Compound  Symmetry  Functional  Remark  Result
C11b Hf2Cu  -  r²SCAN  -  L* 77; a* value -1; yellowness (b*) -2; C* (CIELAB color) 2
Ta3Nb2Au  P4/mmm  r²SCAN  -  L* 78; a* value 4; yellowness (b*) 2; C* (CIELAB color) 5
CrAsS  P213  r²SCAN  -  T_Curie 458 K; TMF 580 K; Weiss temperature θW 580 K; spin wave (SW) bandwidth WSW 135 meV; spin-wave exchange stiffness D 302 meV Å²; exchange stiffness constant 6.9 pJ/m
Sr4MnRe2O12  R-3m  HSE06  -  calculated energy band gap 1.54 eV
PbTi3O7  P21/m  GW (G0W0@r²SCAN)  -  calculated energy band gap 3.70 eV
LaYSc4  Cmcm  r²SCAN  -  single-crystal elastic constant C11 99.2 GPa; single-crystal elastic constant C12 13.5 GPa; single-crystal elastic constant C13 12.8 GPa; single-crystal elastic constant C22 99.4 GPa; single-crystal elastic constant C23 20.7 GPa; single-crystal elastic constant C33 99.4 GPa
TiW6Cr  P4/mmm  r²SCAN  -  Drude plasma frequency 5.76 eV; √⟨v_F²⟩ 7.33 ×10⁵ m/s; electrical resistivity times electron MFP 12.2 ×10⁻¹⁶ Ω m²; ωp,min 5.69 eV; largest principal plasma frequency 5.91 eV; resistivity–mean free path product along the best axis 11.5 ×10⁻¹⁶ Ω m²
NiPt3Ge  Pnma  r²SCAN  -  dNN(Pt–Ge) 2.49 Å; dNN(Ni–Pt) 2.59 Å
Co3CrSe4  P-43m  r²SCAN  -  single-crystal elastic constant C11 67.6 GPa; single-crystal elastic constant C12 20.1 GPa; single-crystal elastic constant C44 23.9 GPa
SmCoGa2  Cmmm  r²SCAN  metallic, and in good metals electrons carry most of the heat  B/G ratio 1.90; longitudinal sound velocity 4.53 km s⁻¹; speed of sound (transverse waves) 2.52 km s⁻¹; average acoustic velocity 2.81 km s⁻¹; Debye temperature θD 316 K; minimum lattice thermal conductivity κ_min 0.76 W/(m·K)
Ba2LuPaO6  Fm-3m  r²SCAN  -  ΔEf -3.63 eV/atom
Ho3AuO6  P-1  r²SCAN  -  dNN(Au–O) 1.99 Å; dNN(Ho–O) 2.20 Å
ScZr2AlN  P4/mmm  r²SCAN  metallic, and in good metals electrons carry most of the heat  B/G ratio 2.61; longitudinal sound velocity 6.42 km s⁻¹; speed of sound (transverse waves) 3.23 km s⁻¹; average acoustic velocity 3.62 km s⁻¹; Debye temperature θD 416 K; minimum lattice thermal conductivity κ_min 1.1 W/(m·K)
CsSb2Cl7  P-1  r²SCAN+rVV10  -  ΔEf -1.39 eV/atom
La3ScSi2  Immm  r²SCAN  -  absorption cross section per unit volume of a small sphere in water from 400 to 700 nm 17 μm²/μm³; absorption cross section per unit volume of a small sphere in water from 700 to 1350 nm 5.8 μm²/μm³
SrRuSi2  P21/m  r²SCAN  -  dNN(Ru–Si) 2.36 Å; dNN(Sr–Si) 3.10 Å
La3Ag4Al4  Immm  r²SCAN  -  dNN(Ag–Al) 2.60 Å; dNN(La–Al) 3.35 Å; dNN(La–Ag) 3.36 Å
zircon-type TmVO4  -  r²SCAN  -  unsigned quadrupole coupling constant (QCC) of O 1.20 MHz; highest nuclear quadrupole resonance frequency of oxygen 0.329 MHz
MnFe14Ir  Cmmm  r²SCAN  -  magnetisation μ0M 2.52 T; spin polarization at the Fermi level -57 %
Y2IrAu3Ga4  P-4m2  r²SCAN  -  average Bader volume per Y atom 16.0 Å3; average Bader volume per Ir atom 22.7 Å3; average Bader volume per Au atom 24.9 Å3; average Bader volume per Ga atom 15.0 Å3
LaAg2As2  I4/mmm  r²SCAN  -  V/N 21.6 Å^3/atom
CsGaUBr6  P-31c  r²SCAN+U  -  magnitude of the U spin magnetic moment with spin-orbit coupling 1.86 μ_B; total spin magnetization with SOC 1.90 μB per formula unit
AlPS4  P21/c  r²SCAN+rVV10  -  dNN(P–S) 2.05 Å; dNN(Al–S) 2.26 Å
Au2Cl13  P-1  r²SCAN+rVV10  -  shortest Cl–Cl bond length 2.01 Å; dNN(Au–Cl) 2.28 Å